AM05 gives Se substituting for I (site 3 of 3) in W2O3I4 (space group P-1) (1 in 16) (remark: doubtful) a total spin moment per cell of 0.110 μ_B and a maximum local spin moment of 0.018 μ_B. PBEsol predicts that Al-site Ge (site 1 of 5) in ScAl₅N₆ (space group No. 156) (1 in every 20 substituted) (remark: doubtful: the moment doesn't fit the electron count, so bands are partly filled on this k-mesh) has a total spin moment per cell of 0.875 μ_B and a maximum local spin moment of 0.080 μ_B. PBEsol+D3(BJ) predicts that S-site Bi in SrLa₂S₂F₄ (space group No. 139) (1 in every 8 substituted) has a total spin moment per cell of 1 μ_B and a maximum local spin moment of 0.451 μ_B. r2SCAN+D3(BJ) gives Ta-site W in KTaO₃ (space group No. 221) (1 in every 8 substituted) (remark: doubtful) a total spin moment per cell of 0.331 μ_B and a maximum local spin moment of 0.047 μ_B. r2SCAN+rVV10 predicts that Te-site Bi (site 2 of 3) in Mg₃Cd₂ZnTe₆ (space group No. 115) (1 in every 24 substituted) (remark: doubtful) has a total spin moment per cell of 1 μ_B and a maximum local spin moment of 0.323 μ_B. HSE06 gives Al substituting for Pt in L12 CrPt3 (space group Pm-3m) (1 in 24) (remark: doubtful) a total spin moment per cell of 25.79 μ_B. r2SCAN gives a neutral missing Zn atom in ordered Mg₀.₇₅Zn₀.₂₅O (space group No. 215) (32 atoms/cell) a total spin moment per cell of 2 μ_B and a maximum local spin moment of 0.338 μ_B. PBEsol gives Ga-site Cd in Sc₃GaO₆ (space group No. 36) (1 in every 4 substituted) (remark: doubtful) a total spin moment per cell of 0.319 μ_B and a maximum local spin moment of 0.069 μ_B. WC gives Ti-site Ta in TiV₂MoO₆ (space group No. 146) (1 in every 4 substituted) (remark: doubtful) a total spin moment per cell of 9 μ_B and a maximum local spin moment of 1.754 μ_B. optB86b-vdW predicts that Si-site Pd (site 2 of 2) in SiO₂ (space group No. 4) (1 in every 16 substituted) has a total spin moment per cell of 2 μ_B and a maximum local spin moment of 0.791 μ_B. r2SCAN+D3(BJ) predicts that a neutral missing Zr atom in ZrVPt₆ (space group No. 123) (32 atoms/cell) (remark: doubtful) has a total spin moment per cell of 4.579 μ_B. DD-RSH-CAM predicts that Tl-site Cd in Tl₂ReCl₆ (space group No. 225) (1 in every 8 substituted) (remark: not the ground state) has a total spin moment per cell of 5 μ_B and a maximum local spin moment of 0.962 μ_B. rev-vdW-DF2 predicts that Se-site Ta (site 1 of 2) in gamma-GaSe (7.14% Ta doping) has a total spin moment per cell of 0.998 μ_B and a maximum local spin moment of 0.635 μ_B. LDA gives Be-site Au in BeH₂O₂ (space group No. 19) (1 in every 8 substituted) a total spin moment per cell of 1 μ_B and a maximum local spin moment of 0.444 μ_B. rVV10 gives S-site As in SiSSe (space group No. 12) (6.25% As doping) a total spin moment per cell of 1 μ_B and a maximum local spin moment of 0.351 μ_B. MS0 gives Sn-site Nb in Ag₂CdSnS₄ (space group No. 31) (1 in every 4 substituted) a total spin moment per cell of 0.964 μ_B and a maximum local spin moment of 0.678 μ_B. PBEsol predicts that Al substituting for Pb (site 2 of 2) in Pb2TiSnO6 (space group R3) (1 in 8) (remark: doubtful: it relaxed to a cell whose proportions differ from the given one's by over 8%) has a total spin moment per cell of 1 μ_B and a maximum local spin moment of 0.172 μ_B. r2SCAN+D3(BJ)-ATM gives a neutral missing H atom (site 2 of 2) in CsH₄AlO₂F₄ (space group No. 15) (24 atoms/cell) a total spin moment per cell of 1 μ_B. r2SCAN gives Cu-site Hg in a sheet of CuC₄N₂H₄Cl₂ (1 in every 4 substituted) (remark: doubtful: two programs disagree under PBEsol) a total spin moment per cell of 3 μ_B and a maximum local spin moment of 0.620 μ_B. PBEsol predicts that Ga-site Ge in ZnGa₂Se₄ (space group No. 111) (1 in every 8 substituted) (remark: doubtful) has a total spin moment per cell of 0.482 μ_B and a maximum local spin moment of 0.075 μ_B. HSE06 gives S-site P in MgCd₂HgS₄ (space group No. 121) (1 in every 16 substituted) (remark: doubtful) a total spin moment per cell of 1 μ_B and a maximum local spin moment of 0.389 μ_B. r2SCAN predicts that Sb-site Ni (5-fold site) in stibnite Sb₂S₃ (space group No. 62) (1 in every 16 substituted) has a total spin moment per cell of 1 μ_B and a maximum local spin moment of 0.712 μ_B. OFR2 gives In-site Zn in wolframite InTaO₄ (12.5% Zn doping) a total spin moment per cell of 0.971 μ_B and a maximum local spin moment of 0.098 μ_B. GAM predicts that Pb substituting for Au (site 2 of 3) in ScAu3O6 (space group P-1) (4.76% Pb) has a total spin moment per cell of 1 μ_B and a maximum local spin moment of 0.202 μ_B. PBEsol predicts that Ge-site Na in alpha-PbO2-type GeO₂ (1 in every 16 substituted) has a total spin moment per cell of 3 μ_B and a maximum local spin moment of 0.388 μ_B. r2SCAN predicts that a neutral O vacancy (next to 1 Co) in Sr2LaCoMnO7 (space group I4mm) (48-atom cell) (remark: doubtful) has a total spin moment per cell of 22.01 μ_B. PBEsol gives a neutral missing Sc atom (site 2 of 5) in ordered Sc₀.₈₇₅Al₀.₁₂₅N (space group No. 10) (32 atoms/cell) (remark: doubtful) a total spin moment per cell of 0.226 μ_B and a maximum local spin moment of 0.035 μ_B. N12 gives a neutral missing Ga atom (site 2 of 2) in ordered In₀.₅Ga₀.₅N (space group No. 9) (32 atoms/cell) a total spin moment per cell of 3.001 μ_B and a maximum local spin moment of 0.563 μ_B. PBEsol gives a neutral Ba vacancy in Ba2LaRuO6 (space group P-1) (30-atom cell) (remark: not the ground state; doubtful) a total spin moment per cell of 3.013 μ_B and a maximum local spin moment of 1.290 μ_B. r2SCAN predicts that Sb-site Mo in tetradymite-type Sb₂SeTe₂ (space group No. 166) (1 in every 14 substituted) has a total spin moment per cell of 3 μ_B and a maximum local spin moment of 2.240 μ_B. r2SCAN gives Ta-site Ge in ZrTaN₃ (space group No. 62) (1 in every 8 substituted) a total spin moment per cell of 1 μ_B and a maximum local spin moment of 0.602 μ_B. N12 gives O-site S (site 1 of 2) in MoSn₂O₆ (space group No. 136) (1 in every 24 substituted) (remark: doubtful: the moment doesn't fit the electron count, so bands are partly filled on this k-mesh) a total spin moment per cell of 6.847 μ_B and a maximum local spin moment of 1.406 μ_B.